Simulation summary

formula	symmetry	functional	Ca 3d contribution to N(EF) in states per eV per Ca atom	Ag 4d contribution to N(EF) in states per eV per Ag atom	Sn 5s contribution to N(EF) in states per eV per Sn atom	Sn 5p contribution to N(EF) in states per eV per Sn atom
CaAgSn intermetallic	Imm2	r²SCAN	0.20	0.051	0.012	0.43